Computed values

Crystal & Symmetry & System & Method & Remark & Result \\
\hline
SiO$_2$(101) (α-cristobalite, single SiOH: 4.9 nm⁻²) & - & Ga atom (bonded to 3 C, and to O of the surface) of intact adsorbed GaMe3, θ = 0.61 nm⁻² & r2SCAN ΔSCF on r2SCAN+rVV10 geometries & not checked against measurements & core-level Ga 2p3/2 binding-energy shift (relative to Ga bonded to 3 C in gaseous GaMe3) -1.20 eV; initial-state part of the Ga 2p3/2 shift (relative to Ga bonded to 3 C in gaseous GaMe3) -0.45 eV; final-state (screening) part of the Ga 2p3/2 shift (relative to Ga bonded to 3 C in gaseous GaMe3) -0.75 eV \\
amorphous InGaZnO$_4$ with a low mass density of 4.75 g cm⁻³ & - & Ga atom (neighbours O at 1.85, 1.90, 2.03 and 2.18 Å; H at 1.55 Å; nearest metal In at 2.87 Å; 1.55 Å from the defect) at interstitial H (charge -1; as H on metal; nearest metals Ga at 1.6 Å, In at 2.6 Å, Zn at 2.7 Å, In at 3.4 Å and Ga at 3.6 Å) & LAK on r2SCAN geometries & such values missed their lab check; a learned potential made the glass; usually not the lowest form at this charge & quadrupole coupling C_Q of ⁷¹Ga -35.5 MHz; field-gradient asymmetry η 0.24 \\
monoclinic hafnium dioxide & P2$_1$/c & Nb$_{Hf}$, charge -1, spin 1, about C1 symmetry, nucleus: Hf with 7 O at 2.04 to 2.27 Å, 3.41 Å from the atom with the most spin, mean of 2 alike & HSE06 & hardly checked against measurements for such a metal; the isotropic part lacks core polarization & isotropic ¹⁷⁷Hf hyperfine coupling a 5.66 MHz; axial ¹⁷⁷Hf hyperfine coupling b (A∥ = a + 2b) -0.15 MHz \\